Simulation summary

| Crystal | Space group | System | Method | Remark | V/N [Å^3/atom] |
|---|---|---|---|---|---|
| Sc2SbSe | P4/mmm | - | PET-OMAD-S (machine-learned potential) | - | 22.2 |
| Sc<sub>2</sub>IrCu | Immm | - | r²SCAN-L | - | 16.9 |
| LiF<sub>3</sub> | R-3m | - | GGA-PBEsol | doubtful: two programs disagree under PBEsol | 10.6 |
| Ti<sub>5</sub>MoC<sub>3</sub>N<sub>3</sub> | P3m1 | - | SG4 | - | 9.6 |
| Ti<sub>2</sub>TaMo<sub>3</sub> | Cmmm | ε_[100] = +1%, uniaxial | HSE06 | - | 15.9 |
| Ga<sub>4</sub>NP<sub>2</sub>Sb | P-4m2 | - | r²SCAN | - | 19.5 |
| CdZn<sub>3</sub>SeTe<sub>3</sub> | Amm2 | - | LDA | - | 26.7 |
| Tl<sub>5</sub>Cl<sub>2</sub>Br<sub>3</sub> | C2/m | - | optB88-vdW | - | 36.2 |
| CaPbO<sub>2</sub>S | P4mm | - | LAK | - | 19.2 |
| Mo<sub>3</sub>Ir | P2/m | - | PET-OMat-S (machine-learned potential) | - | 15.5 |
| YBiSe<sub>2</sub>F<sub>2</sub> | Pm | - | LDA | - | 19.4 |
| AlInS<sub>2</sub> | R-3m | - | TM | - | 19.8 |